Computed values

At the HSE06+D3 level, monoclinic ScGaCl6 (C2) shows a mass density of 2.653 g cm⁻³, a mean nearest-neighbour (NN) spacing of 2.388 angstrom, a unit-cell parameter a of 6.244 angstrom, a length of lattice vector b of 10.81 angstrom, a c-axis length of 6.404 angstrom and a β (conventional cell) of 108.5 °.

According to r²SCAN, MgCu3S2TeSe (Pm) has a mass density of 4.784 g cm⁻³, a mean nearest-neighbour (NN) spacing of 2.315 angstrom, a unit-cell parameter a of 6.474 angstrom, a length of lattice vector b of 3.789 angstrom, a c-axis length of 6.872 angstrom and a β (conventional cell) of 91.16 °.

At the PBEsol level, cubic perovskite BaMoO3 (Pm-3m) shows a mass density of 7.237 g cm⁻³, a mean nearest-neighbour (NN) spacing of 2.172 angstrom, a unit-cell parameter a of 4.011 angstrom and an average of the 12 shortest interatomic distances from the Ba site of 2.836 angstrom. Measurements on it find a density of 7.079 g/cm³ (perovskite type, X-ray cell volume) and a = 4.04 Å (cubic perovskite).

According to r²SCAN, Na2CuSbS4 (Amm2) has a mass density of 2.971 g cm⁻³ and a mean nearest-neighbour (NN) spacing of 2.435 angstrom.

According to r²SCAN, monoclinic Sr2CaGa2As4 (C2/m) has a mass density of 4.764 g cm⁻³, a mean nearest-neighbour (NN) spacing of 2.675 angstrom, a unit-cell parameter a of 15.67 angstrom, a length of lattice vector b of 4.114 angstrom, a c-axis length of 7.476 angstrom and a β (conventional cell) of 108.9 °.

According to r²SCAN, tetragonal Cd2AlO4 (I4/mmm) has a mass density of 6.685 g cm⁻³, a mean nearest-neighbour (NN) spacing of 1.960 angstrom, a unit-cell parameter a of 3.659 angstrom, a c-axis length of 11.72 angstrom and an average of the 9 shortest interatomic distances from the Cd site of 2.518 angstrom.

At the r²SCAN+D3(BJ) level, trigonal TeSe2 (P-3m1) shows a mass density of 5.795 g cm⁻³, a mean nearest-neighbour (NN) spacing of 2.818 angstrom, a unit-cell parameter a of 3.941 angstrom, a c-axis length of 6.083 angstrom and a shortest Te–X distance (X any atom) of 2.818 angstrom.

According to r²SCAN+rVV10, orthorhombic GeTe5 (Cmcm) has a mass density of 5.819 g cm⁻³, a mean nearest-neighbour (NN) spacing of 2.951 angstrom, a unit-cell parameter a of 3.958 angstrom, a length of lattice vector b of 16.75 angstrom, a c-axis length of 12.24 angstrom and an average of the 8 shortest interatomic distances from the Ge site of 3.312 angstrom.

According to r²SCAN, cubic ZrCo7 (Fm-3m) has a mass density of 8.643 g cm⁻³, a mean nearest-neighbour (NN) spacing of 2.577 angstrom, a unit-cell parameter a of 7.288 angstrom and an average of the 12 shortest interatomic distances from the Co site of 2.577 angstrom.

At the r²SCAN level, tetragonal SrCaTi2O6 (P4/mmm) shows a mass density of 4.520 g cm⁻³, a mean nearest-neighbour (NN) spacing of 2.096 angstrom, a unit-cell parameter a of 3.886 angstrom, a c-axis length of 7.769 angstrom and an average of the 6 shortest interatomic distances from the Ti site of 1.943 angstrom.

At the r²SCAN level, orthorhombic NiZn2Cu5 (Pmmm) shows a mass density of 8.931 g cm⁻³, a mean nearest-neighbour (NN) spacing of 2.525 angstrom, a unit-cell parameter a of 2.564 angstrom, a length of lattice vector b of 5.074 angstrom, a c-axis length of 7.248 angstrom and an average of the 12 shortest interatomic distances from the Zn site of 2.555 angstrom.

At the r²SCAN level, Fe4CoSe8 (C2/m) shows a mass density of 6.453 g cm⁻³, a mean nearest-neighbour (NN) spacing of 2.409 angstrom, a unit-cell parameter a of 11.01 angstrom, a length of lattice vector b of 6.977 angstrom, a c-axis length of 8.102 angstrom and a β (conventional cell) of 130.9 °.

According to r²SCAN, orthorhombic LaHfAgN (Cmcm) has a mass density of 9.498 g cm⁻³, a mean nearest-neighbour (NN) spacing of 2.488 angstrom, a unit-cell parameter a of 3.469 angstrom and a c-axis length of 4.477 angstrom.

At the HSE06+D3 level, triclinic CH3N3O2Se (P-1) shows a mass density of 2.313 g cm⁻³, a mean nearest-neighbour (NN) spacing of 1.267 angstrom, a unit-cell parameter a of 5.804 angstrom, a length of lattice vector b of 6.061 angstrom, a c-axis length of 7.812 angstrom and an average of the 2 shortest interatomic distances from the Se site of 1.610 angstrom.

According to PBEsol, tetragonal Y2MnAl4Ge2 (I4/mmm) has a mass density of 4.872 g cm⁻³, a mean nearest-neighbour (NN) spacing of 2.633 angstrom, a unit-cell parameter a of 4.094 angstrom, a c-axis length of 19.76 angstrom and an average of the 8 shortest interatomic distances from the Mn site of 2.444 angstrom.

According to PBEsol, tetragonal Hf5Fe4Al (P4/mmm) has a mass density of 12.22 g cm⁻³, a mean nearest-neighbour (NN) spacing of 2.694 angstrom, a unit-cell parameter a of 3.104 angstrom, a c-axis length of 16.12 angstrom and an average of the 14 shortest interatomic distances from the Al site of 3.032 angstrom.